Simulation summary

| crystal | space group | case | functional | remark | result |
|---|---|---|---|---|---|
| reactant complex of the gas-phase abstraction Ru(PhEt)(chd) + CH3 → Ru(cyclo[C(CH2CH2)CHCHCHCHCH])(chd) + CH4 | - | doublet; PhEt: ethylbenzene, chd: 1,3-cyclohexadiene | ωB97X-D3(BJ) | - | entropy change from the isolated reactants at 298 K and 1 bar -95.1 J/(mol K); q_Hirshfeld (first reactant fragment) -0.02 e; sum of atomic spin populations over the first reactant 0.04 |
| bare W(110) | - | AlCl3 adsorbed on a full inhibitor layer of aniline (bound by aniline → C6H6N* + ½ H2; 2.0 per nm²), less one molecule per cell,, 1.48 nm² cell | r²SCAN+rVV10 | - | shortest distance from the molecule's Cl to the surface's W 2.67 Å; shortest distance from the molecule's Al to the surface's W 2.66 Å; precursor Al height above the top non-hydrogen atom of the undisturbed layer -0.1 Å; sum of the Bader net atomic charges over the adsorbed molecule -0.49 e |
| ring opening of adsorbed cyclo[CCCHCHCH] to adsorbed CCHCHCHC on the mixed Al/Ir-terminated IrAl(110) surface | - | - | rev-vdW-DF2 | this method missed its lab check; the barrier may be too low, as DFT didn't follow the whole path | activation energy (Ea) relative to the adsorbed reactant state 0.81 eV |
| gas-phase reaction GeMe3(OH) → GeMe3 + OH | - | - | PBE0-D3(BJ) | - | d(Ge-O) to the leaving ligand in the reactant 1.794 Å; total Wiberg-Mayer bond order to the leaving ligand 0.78; compliance-based force constant of the bond that breaks 353 N/m; Bader charge of the leaving ligand in the reactant -0.67 e; De to unrelaxed fragments 445 kJ mol⁻¹ |
| a-InZnO (In:Zn = 1:2) | - | In atom (neighbours O at 2.09, 2.12, 2.13, 2.15 and 2.18 Å; nearest metal Zn at 3.03 Å; 6.41 Å from the defect) at an O vacancy holding one H (charge 0; as H on metal; the missing O was bonded to 1 In and 2 Zn; nearest metals Zn at 1.8 Å, Zn at 2.0 Å, In at 2.1 Å, In at 3.2 Å and Zn at 3.3 Å) | LAK on r²SCAN geometries | a learned potential made the glass; it may ionize in a larger cell; this form is never the stable one in HSE06 | s contribution to the local spin moment in the PAW sphere 0.004 electrons; np↑ − np↓ within the atomic PAW sphere 0.002 electrons; d-projected spin population within the atomic PAW sphere 0.001 electrons |
| a-InGaO (In:Ga = 1:2) | - | O atom (bonded to 3 Ga at 1.87 to 1.99 Å), defect-free, quenched sample 2 | r²SCAN with semicore states | such values missed their lab check; a learned potential made the glass | ¹⁷O quadrupolar coupling constant C_Q 3.63 MHz |
| elementary step CH3OH* → CH3O* + H* on the N-terminated (10-11) surface of ε-phase TaN | - | - | r²SCAN+rVV10//rev-vdW-DF2 | not checked against measurements | reaction energy at infinite separation of the adsorbed species -1.89 eV |
| Σ11 (332)[1-10] symmetric tilt grain boundary in diamond-cubic Ge | - | - | r2SCAN | not checked against measurements; may depend on the cell's size | ideal fracture energy referenced to plain, relaxed crystal surfaces 2.13 J/m² |
| gaseous CF3CH2OH | - | name: 2,2,2-trifluoroethanol | ωB97M-V//ωB97X-D3(BJ) | not checked against measurements; spin-contaminated; the ion is at best metastable | vertical detachment energy of the anion (weakly bound fragments) 4.52 eV |
| diamond cubic Si | - | interstitial molybdenum, charge +1, spin 1/2, about C3v symmetry, nucleus: Si with 4 Si at 2.34 to 2.39 Å and 1 Mo at 2.49 Å, 2.49 Å from the atom with the most spin | r²SCAN on HSE06 geometries | sensitive to the k-mesh | Voronoi atomic spin population ρ -0.001 electrons |
| Gd-doped polar orthorhombic Hf0.5Zr0.5O2 (Pca2₁) with Gd on 6.25% of cation sites and charge-compensating vacancies on 1.56% of O sites | - | (111) film at +1% biaxial strain, one quasi-random Hf15Zr15Gd2O63 cell | r²SCAN+rVV10 | - | crystal density 8.114 g/cm^3; effective polar phonon frequency 290 1/cm |
| anti-Th3P4-type La4Sb3 | - | r2SCAN structure | HSE06 + Boltzmann transport with a constant mean free path | not checked against measurements; without dispersion, so weakly bound layers or chains may lie too far apart | transverse Lorentz-force magnetoresistance Δρ/ρ (mean over three axes, B × MFP = 100 T nm) 2.3 %; transverse Lorentz-force magnetoresistance Δρ/ρ (mean over three axes, B × MFP = 1000 T nm) 57 %; longitudinal orbital MR (three-axis average, field × mean free path = 100 T nm) 1.4 %; longitudinal orbital MR (three-axis average, field × mean free path = 1000 T nm) 13 % |
| an isolated pair of neutral Ar and Nb atoms | - | lowest electronic state found, the interaction energy over the bare nuclei's repulsion | scalar-relativistic r²SCAN | not checked against measurements | screening function at an interatomic distance of 1.2 Å 0.00652; screening function at an interatomic distance of 1.3 Å 0.00483; screening function at an interatomic distance of 1.4 Å 0.00357; screening function at an interatomic distance of 1.5 Å 0.00262; screening function at an interatomic distance of 1.6 Å 0.00190; screening function at an interatomic distance of 1.8 Å 0.000942 |
| N on O's site in amorphous InGaZnO4 of low density (5.24 g/cm³) | - | at an O site originally bonded to Ga at 1.82 Å, Ga at 1.89 Å, Zn at 2.03 Å | HISS | a learned potential made the glass; not checked against measurements, and a related check on crystals missed; a single hole may be bound too weakly; one site in one model | correlation energy U including structural relaxation 1.22 eV |
| uncoated TiN(100) substrate | - | ordered monolayer of the alkyne C6H10 (R-C≡CH → RCC* + ½ H2, R = butyl), 3.2 molecules per nm², 2 per cell | rev-vdW-DF2 | this kind of calculation missed its lab check; such tilts were far too large | avg. tail tilt vs. surface normal 86.5 degrees |
| the aqueous equilibrium [Ga(H2O)6]³⁺ + C3H3N2⁻ ⇌ [Ga(C3H4N2)(OH)(H2O)4]²⁺ + H2O | - | ligand, in any protonation state: imidazole | PBE0-D3(BJ)/SMD//B3LYP-D4 with 12 explicit outer waters | the same calculation in ωB97M-V/SMD missed its lab check; the method's mean absolute error on like measurements is 2.2 log units | log₁₀ K_bind (25 °C) 17.4 |
| gas-phase protolysis MoOF4 + HN(CH3)2 → MoO(N(CH3)2)F3 + HF | - | - | CCSD(T)//ωB97X-D3(BJ) | the same calculation in ωB97M-V missed its lab check on transition metals' reaction enthalpies | 298 K reaction enthalpy -14.3 kJ mol⁻¹ |
| the gas-phase dissociative ionization e⁻ + GaMe(NHMe) → GaMe⁺ + NHMe + 2 e⁻ | - | - | PBE0-D3(BJ)//ωB97X-D3(BJ) | not checked against measurements | reaction threshold energy from thermochemistry at 0 K 9.52 eV |
| ZnO | P63mc | (10-10) IDB*, repeated every 31 Å | r2SCAN | not checked against measurements; a shift away from the gap comes only from the repetition | calculated narrowing of the energy gap Eg 0.011 eV; valence band edge shift with respect to the perfect crystal 0.023 eV; ΔEc relative to the perfect crystal (positive = higher in energy) 0.012 eV |
| the aqueous cleavage of the Si-F bond of Si(OSiH3)2(OH)-F (a cluster model of fluorinated SiO2) by water | - | 3 further explicit waters, in pure water, associative path | PBE0-D3(BJ)/SMD//B3LYP-D4 | this method missed its lab check | ΔG‡ at 25 °C (maximum rise in G from the reactants or any prior minimum) 63.3 kJ mol⁻¹; log10 k (Eyring, per bond, k in s⁻¹, 25 °C, pure water) 1.7 |
| wurtzite GaN with Ti on 12.5% of the cation sites and compensating vacancies on 4.17% of the cation sites | - | stress-free, one quasi-random Ga40Ti6N48 cell, uniform polarization reversal through the layered hexagonal structure | LDA | the same calculation in r2SCAN+rVV10 missed its lab check; real films switch at far lower fields | ideal coercive field from the steepest point of the switching energy profile, forward 29.4 MV/cm; theoretical intrinsic coercivity from the steepest slope of the polarization-reversal path, backward 26.4 MV/cm |
| first transition state in the aqueous cleavage of the Si-Si bond of SiH(GeH3)2-SiH3 (a cluster model of SiGe) by water | - | 3 further explicit waters, in pure water, direct path with no adduct; at this point: Si-O forms, Si-Si breaks and H transfer | B3LYP-D4/C-PCM | - | Si–Si distance to the leaving group 3.073 Å; imaginary frequency (absolute value) 118 1/cm; interatomic distance r(Si-O) for the developing bond 1.714 Å; angle between the forming bond and the leaving-group bond 80 degrees |
| a free-standing (0001) film of 6 cation layers cut from layered hexagonal (P63/mmc) GaN | - | indexed on a 3.3 × 3.3 × 4.7 Å cell, bare | r²SCAN+rVV10 | not checked against measurements | mean surface M–(μ_4-N) bond distance 2.01 Å; avg. Bader charge of surface N (CN = 4) -1.61 e |
| an O vacancy in amorphous In-Ga oxide (In:Ga = 1:1) | - | mean over samples | r²SCAN + transition-state theory | a learned potential made the glass; not checked against measurements | log10 of the defect diffusion coefficient in cm²/s at 100 °C, with the Fermi level at the CBM and trapping at charge 0 -20.0; log10 of the defect diffusion coefficient in cm²/s at 200 °C, with the Fermi level at the CBM and trapping at charge 0 -16.2; log10 of the defect diffusion coefficient in cm²/s at 300 °C, with the Fermi level at the CBM and trapping at charge 0 -13.7; log10 of the defect diffusion coefficient in cm²/s at 400 °C, with the Fermi level at the CBM and trapping at charge 0 -11.9 |
| InSb | F-43m | Sc_In at the (111) intrinsic stacking fault, charge 0, relative to its site in the bulk | r²SCAN (VASP) | not checked against measurements | site energy at 0.5 Å from the fault center toward the cation face (hexagonal stacking) -0.070 eV; E_site (hexagonal stacking, 3.3 Å from the fault midplane toward the anion face) -0.050 eV; segregation energy in a cubic-stacked layer 4.3 Å from the fault centre towards the cation face -0.026 eV; relative energy of the site in a cubic-stacked layer 7.1 Å from the fault centre towards the anion-terminated face 0.007 eV |
| O-vacancy defect near the interface between GeO2 and Ge(001) | - | 1.9 Å into the amorphous GeO2 from interface 1, total charge 0, reaction: Ge-Ge + H2 → Ge-H + H-Ge | r²SCAN+rVV10 | one path at one site in one model; not checked against measurements | initial-state energy relative to the isolated neutral site and gas-phase H2 0.06 eV; transition-state energy, ETS, with the bare neutral site and H2 in the gas phase as the energy zero 2.28 eV; FS energy referenced to the separated reactants, neutral site and gas-phase H2 0.57 eV |
| the reaction Ni(iPr-amd)2* → Ni(CH3CH(CH3)NC(CH2)NCH(CH3)CH3)(iPr-amd)* + H* on Ni/Si-terminated NiSi(111) precovered with 2.6 Si per nm² | - | 1.54 nm² cell, iPr-amd: N,N'-diisopropylacetamidinate | r²SCAN+rVV10//rev-vdW-DF2 | the same calculation in rev-vdW-DF2 missed its lab check on clean surfaces' barriers; the surface itself rearranges; the layer rearranges into a higher form than its reference, and a lower one may exist | activation energy (Ea) relative to the adsorbed reactant state 2.52 eV |
| aqueous-phase scission of the silicon–oxygen bond in Si(OH)2F-OSi(OH)3 (a molecular model for SiO2) by the OH⁻ ion | - | 4 further explicit waters, etchant at 1 mol/L, associative path | PBE0-D3(BJ)/SMD//B3LYP-D4 | this method missed its lab check | ΔG of the reactant complex vs. separated reactants (25 °C) -44.1 kJ mol⁻¹; free energy of TS1 (Si–O formation with H transfer) relative to the isolated reactants at 25 °C -11.9 kJ mol⁻¹; free energy of the adduct intermediate relative to the isolated reactants at 25 °C -38.2 kJ mol⁻¹; Gibbs free energy change ΔG on going from the separated reactants to the second TS (Si–O scission) at 25 °C -2.1 kJ mol⁻¹; G(product complex) − G(separated reactants) at 25 °C -34.4 kJ mol⁻¹ |
| CCCCC adsorbed on Ni-terminated δ-Ni2Si(100) (axes b < a < c) | - | - | rev-vdW-DF2 | - | smallest bond length between C of the adsorbate and Si of the surface 1.84 Å; smallest bond length between C of the adsorbate and Ni of the surface 2.01 Å; largest C-C bond length inside the adsorbate 1.32 Å |
| surface reaction Rh(CH3)F5_ads → RhF5_ads + CH3_ads at the Al/Rh-terminated (110) surface of RhAl | - | - | rev-vdW-DF2 | this method missed its lab check; the barrier may be far too high, as the path may not begin at the reactant's lowest pose; only an estimate, as no saddle converged | activation energy (Ea) relative to the adsorbed reactant state 0.51 eV |
| Mo(110) (clean surface) | - | reaction MoO2Cl2 → MoO2Cl* + Cl* at a full inhibitor layer of chlorotrimethylsilane (bound by SiMe3Cl → SiC3H9* + Cl*; 2.0 per nm²), 1.54 nm² cell | rev-vdW-DF2//r²SCAN+rVV10 | not checked against measurements; the inhibitors move aside, over an unknown barrier | energy change of reaction from isolated reactants to adsorbed products -3.91 eV |
| NH2/NH-terminated β-Si3N4(0001) (6.0 NH2 nm⁻², 6.0 NH nm⁻²) | - | band of the free N-H stretch of hydrogen-bonded NH2 bonded to Hf and Si (one mode per cell) at the reacting site after the step N-HfCl3* + NH3 → N-HfCl2(NH2)* + HCl (earlier: HfCl4 binds at N-H and loses Cl as HCl), 1.5 nm² cell | r²SCAN+rVV10 | such values missed their lab check in r2SCAN+rVV10; the product may have lower forms; rough for a hydrogen-bonded group | Morse-estimated fundamental ν01 3287 1/cm |